Formula, Case, Method, Remark, ΔGRC relative to isolated reactants (T = 25 °C) [kJ/mol], ΔG(separated reactants → TS) at 25 °C for Sc–O rupture [kJ/mol], "Product-complex free energy at 25 °C, referenced to the free reactants [kJ/mol]"
acid hydrolysis of the Sc–O bond in the Sc2O3 cluster model Sc(OH)2(H2O)-OSc(OH)2(H2O) by aqueous H3O⁺, "3 additional explicit water molecules, 1 M etchant, hydrolysis", ωB97M-V/C-PCM//B3LYP-D4, "this method missed its lab check; includes the metal's uptake of water; the metal may hold too few waters; forms with a further bridge, which can be much lower, were left out", -148.3, -69.7, -68.3